Simulation summary

* As2S2Te in I4/mmm, on the lattice of Sb2S2Te: r²SCAN+rVV10 N(E) within ~0.2 eV of E$_{F}$ 0.416 states/eV per atom
* RuYF$_{6}$ (ruthenium yttrium fluoride) in R$\bar{3}$m: PBEsol+DMFT long-time d-shell moment in the paramagnet (maximum over sites) 0.965 μB, maximum equal-time d-shell moment 1.242 μB
* C$_{6}$H$_{4}$F$_{8}$N$_{2}$O$_{6}$ in P$\bar{1}$, biaxially strained by +0.8% in the (100) plane: r²SCAN+rVV10 total energy per atom referenced to zero strain 0.110 meV/atom, average in-plane normal stress (+ tensile, − compressive) 0.220 GPa
* monteponite (cadmium oxide), biaxially strained by +2% in the (001) plane: vdW-DF3-opt1 N(E) within ~0.2 eV of E$_{F}$ 0.189 states/eV per atom, mean Fermi speed 2.334 10⁵ m/s
* TaF5 in P4/n: DD-PBE0 theoretical energy band gap 9.90 eV
* Sn$_{2}$Cs$_{2}$STe$_{2}$ in C2/m: AK13 electron effective mass m* 0.76 m_0
* In$_{8}$B$_{2}$AsPSb$_{8}$ in C222: DFT (PBEsol) V/N 29.3 Å³/atom
* Eu-Mg-Bi compound EuMgBi$_{2}$ in I4/mmm: HSE06 hybrid DFT maximum atom-resolved spin moment 7.011 μB
* Ta-Ru compound Ta$_{3}$Ru in Pm$\bar{3}$n: AM05 N(E) within ~0.2 eV of E$_{F}$ 0.625 states/eV per atom
* Al$_{2}$Fe$_{6}$PN in C2/m: PET-OMat-S (machine-learned potential) V/N 11.7 Å³/atom
* Pb$_{3}$HgS$_{4}$ (lead mercury sulfide) in P4/mmm: optB88-vdW N(E) within ~0.2 eV of E$_{F}$ 0.088 states/eV per atom
* C$_{4}$H$_{10}$Br$_{2}$CuN$_{10}$ in P$\bar{1}$: PBEsol+D3(BJ) maximum atom-resolved spin moment 0.477 μB